According to AM05, trigonal ordered Ta0.75Nb0.25Ni2 (No. 156) has a density of states within about 0.4 eV of the Fermi level of 1.274 states/eV per atom.